Simulation summary

r2SCAN+rVV10 gives the (0 3 1) surface plane of orthorhombic Cs2PtTe2 (Immm) an E_surf of 0.4 J/m².